Calculated properties

Task: estimate the DFT (PBE) result for ZnAu2SiO4 [No. 164] (remark: doubtful).
Answer: density of states within about 0.4 eV of the Fermi level 0.551 states/eV per atom

Q: What does GFN1-xTB (tight binding) give for a substitutional antimony impurity at the silicon site (3-fold site) in Si2CGe [No. 156] (1 of 18 replaced)?
A: The density of states within about 0.4 eV of the Fermi level is 0.105 states/eV per atom.

Q: What does DFT (PBEsol) give for a neutral germanium-on-carbon antisite in Ge3C [No. 160] (28 atoms per supercell)?
A: The density of states within about 0.4 eV of the Fermi level is 0.159 states/eV per atom.

Q: What does r2SCAN meta-GGA give for a substitutional manganese impurity at the copper site (next to 4 Cu and 8 Ni) in Ni5Cu3 [No. 139] (16.7% Mn doping) (remark: doubtful)?
A: The density of states within about 0.4 eV of the Fermi level is 0.913 states/eV per atom and the spin polarisation near the Fermi level is -58.75 %.

Task: estimate the r2SCAN+rVV10 result for Mn2PtPdCo2Fe2 [No. 160].
Answer: density of states within about 0.4 eV of the Fermi level 0.529 states/eV per atom, spin polarisation near the Fermi level -38.97 % and largest spin moment on one atom 3.654 μB

Task: estimate the LAK result for a substitutional hafnium impurity at the zirconium site in CuZrSi2 [No. 129] (12.5% Hf doping).
Answer: density of states within about 0.4 eV of the Fermi level 0.363 states/eV per atom

Task: estimate the DFT (PBE) result for a neutral tellurium-on-selenium antisite (site 2 of 7) in ordered NbSe1.75Te0.25 [No. 156] (36 atoms per supercell) (remark: doubtful).
Answer: density of states within about 0.4 eV of the Fermi level 0.728 states/eV per atom

Task: estimate the DFT (PBE) result for a neutral aluminum vacancy defect in CuAl [No. 166] (32 atoms per supercell).
Answer: density of states within about 0.4 eV of the Fermi level 0.367 states/eV per atom

Task: estimate the DFT-LDA result for PdPt3Co4 [No. 65].
Answer: density of states within about 0.4 eV of the Fermi level 1.280 states/eV per atom, spin polarisation near the Fermi level -53.93 % and largest spin moment on one atom 1.748 μB

Task: estimate the r2SCAN+D3(BJ) result for Ti8C5 [No. 166] (remark: doubtful: the average over energy may be far from the value at the Fermi level itself, and can even change the other way).
Answer: density of states within about 0.4 eV of the Fermi level 0.460 states/eV per atom

Q: What does DFT (PBE) give for a neutral Si vacancy (site 2 of 2) in VWSi2C4 [P3m1] (32-atom cell)?
A: The density of states within about 0.4 eV of the Fermi level is 0.331 states/eV per atom.

Q: What does WC give for CoFeB [No. 46]?
A: The density of states within about 0.4 eV of the Fermi level is 0.838 states/eV per atom, the spin polarisation near the Fermi level is -29.35 % and the largest spin moment on one atom is 1.915 μB.